crystal; system; functional; remark; result
gallium-doped wurtzite ZnO (8.33% of the cation sites) with 4.17% compensating cation vacancies; zero pressure, one Zn42Ga4O48 SQS; GGA-PBEsol; not checked against measurements; "lattice constant a 3.230 Å; lattice constant c 5.193 Å"
amorphous In-Zn-O with In:Zn = 2:1; In atom (bonded to 6 O at 2.11 to 2.31 Å), defect-free, melt-quenched sample 1; r²SCAN with semicore states; "such values missed their lab check, which had only other elements; a learned potential made the glass"; quadrupole coupling C_Q of ¹¹⁵In 248 MHz
α-cristobalite SiO2(101) with 4.9 single silanols per nm²; "band of the C-C stretch of CH bonded to two C (mixed with the bend of CH bonded to two C; the 2nd highest in wavenumber of 4 such; one mode per cell) at the reacting site after the step O-H* + SiPh(OMe)3 → O-SiPh(OMe)2* + MeOH, 1.6 nm² cell"; r²SCAN+rVV10; "such values missed their lab check in r2SCAN+rVV10; the product may have lower forms"; harmonic wavenumber 1363 cm-1
H3O⁺-assisted Ge–O cleavage by aqueous HF in Ge(OH)3-OSi(OH)3 (a cluster model of oxidized SiGe); 1 M pre-complexed etchant, +3 explicit H2O, associative route; LC-ωPBE-D3(BJ)/SMD//B3LYP-D4; this method missed its lab check; Gibbs energy of the product complex relative to the separated reactants (25 °C) 26.4 kJ/mol